According to r²SCAN, Pt3Au2Ga6Al4 (R-3m) has a density of 9.34 g/cm³, an energy above competing phases of 7 meV/atom, a cohesive energy of 4.29 eV/atom and a states at Fermi level of 0.34 per eV per atom.
According to r2SCAN+U, CrCuF8 (P-1) has a density of 3.37 g/cm³.
According to PBE, BaCs2Te2 (Cmc21) has a density of 3.81 g/cm³, an energy above competing phases of 77 meV/atom and a cohesive energy of 2.90 eV/atom.
According to r2SCAN+rVV10, InCsI2 (Pmma) has a density of 4.94 g/cm³ and a cohesive energy of 2.70 eV/atom.
According to r²SCAN, LiRu4B4 (P42/n) (no spin) has a density of 7.14 g/cm³, a cohesive energy of 5.97 eV/atom and a states at Fermi level of 0.66 per eV per atom.
According to r²SCAN, RbV(AsO4)2 (C2/m) has a density of 3.73 g/cm³, an energy above competing phases of 56 meV/atom and a cohesive energy of 4.57 eV/atom.
At the HSE06 level, AuCaSb (F-43m) shows a density of 7.69 g/cm³.
According to PBE, Y3Sc2Si3 (P63/mcm) has a density of 4.07 g/cm³, a cohesive energy of 5.06 eV/atom and a states at Fermi level of 0.70 per eV per atom.
At the r2SCAN+rVV10 level, InTlRb2Br6 (Fm-3m) shows a density of 4.29 g/cm³ and a cohesive energy of 2.92 eV/atom.
At the r2SCAN+rVV10 level, CdCa2P2 (Cmc21) shows a density of 3.61 g/cm³, an energy above competing phases of -46 meV/atom and a cohesive energy of 3.66 eV/atom.
At the r²SCAN level, RuSrO4 (I41/a) shows a density of 4.80 g/cm³, an energy above competing phases of -2 meV/atom and a cohesive energy of 5.05 eV/atom.
According to r²SCAN, RuMnTiSb (F-43m) has a density of 9.33 g/cm³, an energy above competing phases of 204 meV/atom and a cohesive energy of 4.52 eV/atom.